According to r2SCAN meta-GGA, Ca2Ni2Sn3 intermetallic (C2/m) has a reflectivity at 450 nm of 43 %, a reflectivity at 550 nm of 52 %, a reflectivity at 633 nm of 52 % and a reflectivity at 650 nm of 51 %.
At the r2SCAN meta-GGA level, Ti2Nb3Cu2 (C2/m) shows an elastic constant C46 of -4.0 GPa.
According to r2SCAN meta-GGA, ScZr5In3 intermetallic (P63/mcm) has a per-atom electron population of the occupied Sc(3d) states of 1.8, a mean energy of the filled scandium 3d states measured from the Fermi level of -1.21 eV, a per-atom electron population of the occupied Zr(4d) states of 3.1, a mean energy of the filled zirconium 4d states measured from the Fermi level of -1.31 eV, a per-atom electron population of the occupied In(5s) states of 1.1 and a mean energy of the filled indium 5s states measured from the Fermi level of -5.97 eV.
According to r²SCAN+rVV10, K3Pm2BiSe6 (C2/m) has an electron effective mass at 6° from the normal to the ab plane of 0.68 m₀, an electron effective mass along b of 0.91 m₀ and an electron effective mass along a direction 6° from [100] of 0.93 m₀.
According to r²SCAN+rVV10, La2AgAlTe5 (lanthanum silver aluminum telluride) (Cmc21) has a conduction-band effective mass of 0.70 m₀.
At the r2SCAN meta-GGA level, BaLaBiCuO5 (P4mm) shows a hydrostatic pressure coefficient of the energy gap of 1.0 meV/GPa, a computed ∂E_g/∂(ln V) of -0.10 eV, a computed derivative of the smallest direct gap with respect to ln V of -0.11 eV, a d ln M/d ln V of -0.03 and a hydrostatic bulk modulus of 97.0 GPa.
According to r2SCAN meta-GGA, PrFeSi (praseodymium iron silicide) (P4/nmm) has a C_abs/V of a small sphere in water (400–700 nm) of 18 μm²/μm³ and a C_abs/V of a small sphere in water (700–1350 nm) of 7.0 μm²/μm³.
According to r²SCAN+rVV10, PbIBr2 (C2/m) has a distance between nearest iodine atoms of 2.73 Å and a shortest Pb–Br bond length of 2.97 Å.